formula, space group, case, theory, calculated band-gap energy [eV], observed
HfS3 (hafnium trisulfide), P21/m, +3% [010] uniaxial strain, HSE06+D3, 2.11, "unstrained HfS3 (ZrSe3 type, P21/m): optical gap 2.8 eV (optical absorption)"
CsKHgF6, P3m1, -, hybrid DFT (HSE06), 0.00, -